crystal & theory & energy in the hcp hollow less that in the fcc hollow [eV] \\
\hline
single adsorbed platinum atom on (111)-oriented aluminum strained 1.5% in biaxial tension & r2SCAN+rVV10 & 0.054 \\